Calculated properties

| Crystal | Space group | Case | Theory | Remark | Result |
|---|---|---|---|---|---|
| am-InGaZnO4 with a surface OH concentration of 6.9 per nm² | - | C atom (in C10H31N5Ta; bonded to 3 H and N; one of 10 alike) of reacted Ta(NMe2)5 (turned into C10H31N5Ta (with H from the slab, on Ga and O)), coverage 0.86 per nm² | HSE06 ΔSCF on r²SCAN+rVV10 geometries | not checked against measurements; one small patch, and a learned potential made the glass; the surface is metastable, as it has a lower form; other products may be lower | ΔEb C 1s relative to C bonded to 3 H and N in PDMAT vapor 0.01 eV |
| wurtzite GaN | - | ruthenium substituting for gallium, charge +2, spin 1/2, about Cs symmetry, nucleus: Ga with 4 N at 1.92 to 2.05 Å, 3.24 Å from the atom with the most spin, mean of 2 alike | PBEsol on HSE06 geometries | the isotropic part lacks core polarization | isotropic hyperfine parameter a(⁶⁹Ga) 40.3 MHz; b(⁶⁹Ga) (axial hf term, A∥ = a + 2b) 7.20 MHz |
| cubic Sc2O3 | Ia-3 | interstitial W, in the lowest form on its migration path | r2SCAN meta-GGA | not checked against measurements | relaxation volume (charge state +2, electron reservoir at the VBM) 14.0 Å^3; Ω_rel for q = +2 with EF at the conduction-band minimum 16.6 Å^3 |
| monoclinic HfO2 | P21/c | Pd on Hf's site, charge -3, spin 1/2, about C1 symmetry, nucleus: Hf with 7 O at 2.05 to 2.32 Å, 2.91 Å from the atom with the most spin | HSE06 hybrid DFT | hardly checked against measurements for such a metal; the isotropic part lacks core polarization | ¹⁷⁷Hf A-tensor eigenvalue of smallest magnitude -3.70 MHz; hafnium-177 hyperfine interaction tensor eigenvalue with the middle absolute value -4.21 MHz; principal component of A(¹⁷⁷Hf) with the largest absolute value -4.56 MHz |